Calculated properties

Within MS1, the (100) surface of PbTe2 [I4/mcm] (3.4 Å film) is found to have a DOS within ~0.2 eV of EF of 0.776 states/eV per atom.

NaO3 (sodium ozonide) [Imm2] was studied in HSE06, where its DOS within ~0.2 eV of EF equals 0.212 states/eV per atom and its average electron speed at the Fermi level equals 3.517 10⁵ m/s.

Within r²SCAN-L, a 2D sheet of Nb2AgF12 [P-1] (1 layer) is found to have a DOS within ~0.2 eV of EF of 0.376 states/eV per atom.

La2PtPd2 [Immm] was studied in HSE12s+SOC, where its DOS within ~0.2 eV of EF equals 0.466 states/eV per atom.

Within r2SCAN, a (100) film of Hf2IrSi2 (about 8 Å thick (on the ordered crystal's own axes), with Ru for the outermost Ir) is found to have a DOS within ~0.2 eV of EF of 0.548 states/eV per atom.

Within PBEsol, CoPt2Ni [I4/mmm] is found to have a DOS within ~0.2 eV of EF of 1.256 states/eV per atom, an average electron speed at the Fermi level of 3.071 10⁵ m/s, a spin polarisation near the Fermi level of -50.83 %, a Voigt–Reuss–Hill shear modulus of 117.6 GPa, a modulus of elasticity (Hill average) of 305.5 GPa and a single-crystal elastic constant C11 of 370.2 GPa.

Within HLE17, the (110) surface of MoPAs [C2/m] (8.9 Å film) is found to have a DOS within ~0.2 eV of EF of 0.519 states/eV per atom.

The (101) surface of Nb2Ru3Al [P4/mmm] (11.7 Å film) was studied in BEEF-vdW, where its DOS within ~0.2 eV of EF equals 0.654 states/eV per atom.

Within LDA, a slab cut parallel to the (100) plane of CaAu2Si2 (about 11 Å thick, with Ag for the outermost Au) is found to have a DOS within ~0.2 eV of EF of 0.401 states/eV per atom.

The (11-20) surface of CoPdNi3 [R3m] (7.6 Å film) was studied in LDA, where its DOS within ~0.2 eV of EF equals 1.548 states/eV per atom, its spin polarisation near the Fermi level equals -76.24 % and its largest single-site spin moment (m_max) equals 1.909 μ_B.

A (111)-oriented surface of Hf6Al2N [Fm-3m] (10.0 Å film) was studied in PBEsol, where its DOS within ~0.2 eV of EF equals 1.079 states/eV per atom.

rock salt zirconium nitride was studied in r2SCAN, where its DOS within ~0.2 eV of EF equals 0.323 states/eV per atom and its average electron speed at the Fermi level equals 10.48 10⁵ m/s.

Nb2Mo3 [C2/m] was studied in r2SCAN, where its DOS within ~0.2 eV of EF equals 0.553 states/eV per atom.

The (11-20) surface of Ta2BP [P63/mmc] (6.6 Å film) was studied in PBEsol, where its DOS within ~0.2 eV of EF equals 0.606 states/eV per atom.

Within PBEsol, a (11-20)-oriented surface of LaAu2ZnAl2 [P-3m1] (4.4 Å film) is found to have a DOS within ~0.2 eV of EF of 0.643 states/eV per atom.

The (111) surface of Pt3In8Ga [Pm-3m] (7.4 Å film) was studied in r2SCAN, where its DOS within ~0.2 eV of EF equals 0.376 states/eV per atom.

A (100)-oriented surface of Pt6Ni5Al [C2/m] (19.4 Å film) was studied in BEEF-vdW, where its DOS within ~0.2 eV of EF equals 1.254 states/eV per atom, its spin polarisation near the Fermi level equals -51.01 % and its largest single-site spin moment (m_max) equals 0.669 μ_B.

Rb2PdPtO4 [Amm2] was studied in v2-sregTM, where its DOS within ~0.2 eV of EF equals 0.741 states/eV per atom.

A (101)-oriented surface of YMn2Ga4 [I4/mmm] (4.0 Å film) was studied in HSEsol, where its DOS within ~0.2 eV of EF equals 0.418 states/eV per atom, its spin polarisation near the Fermi level equals 9.09 % and its largest single-site spin moment (m_max) equals 4.420 μ_B.

Within GAM, VW2Ge3Si3 [I4mm] is found to have a DOS within ~0.2 eV of EF of 0.308 states/eV per atom.

The (110) surface of Y2PdGa [P4/mmm] (12.4 Å film) was studied in HISS (remark: doubtful), where its DOS within ~0.2 eV of EF equals 0.466 states/eV per atom.

A (10-10)-oriented surface of Sc3Rh2PdGa3 [P-62m] (12.4 Å film) was studied in PBEsol (remark: doubtful), where its DOS within ~0.2 eV of EF equals 0.710 states/eV per atom.

The (110) surface of BaSr2Zn [P4mm] (5.7 Å film) was studied in PBEsol, where its DOS within ~0.2 eV of EF equals 1.074 states/eV per atom.

The (110) surface of Ru2AlSi [P4/mmm] (4.1 Å film) was studied in rVV10, where its DOS within ~0.2 eV of EF equals 1.151 states/eV per atom.

Within PBEsol, a (001)-oriented surface of Ca6Pt5Au [Immm] (22.0 Å film) is found to have a DOS within ~0.2 eV of EF of 0.213 states/eV per atom.

A (010)-oriented surface of Sr2Au3Ag [Cm] (9.4 Å film) was studied in r2SCAN, where its DOS within ~0.2 eV of EF equals 0.360 states/eV per atom.

Within PBEsol, a (110)-oriented surface of MgRhNiIn [F-43m] (8.8 Å film) is found to have a DOS within ~0.2 eV of EF of 0.535 states/eV per atom.

L21 TiPd2Al was studied in HISS, where its DOS within ~0.2 eV of EF equals 0.609 states/eV per atom and its average electron speed at the Fermi level equals 4.641 10⁵ m/s.

Within optB88-vdW, a (001)-oriented surface of MgFe4Sn6 [I-42m] (9.5 Å film) is found to have a DOS within ~0.2 eV of EF of 0.831 states/eV per atom and a largest single-site spin moment (m_max) of 2.343 μ_B.

Within LDA, a (001)-oriented surface of MoSn2O6 [P4_2/mnm] (19.4 Å film) is found to have a DOS within ~0.2 eV of EF of 0.244 states/eV per atom, a spin polarisation near the Fermi level of 13.26 % and a largest single-site spin moment (m_max) of 0.898 μ_B.

The (100) surface of Pd3In2As [Cmc21] (5.8 Å film) was studied in HSE06 (remark: doubtful: the cells may differ in a second way, such as a distortion that only some of them made, so their differences needn't come from the stated change), where its DOS within ~0.2 eV of EF equals 0.362 states/eV per atom.

The (11-20) surface of V2RhC [R3m] (8.5 Å film) was studied in PBEsol, where its DOS within ~0.2 eV of EF equals 0.904 states/eV per atom.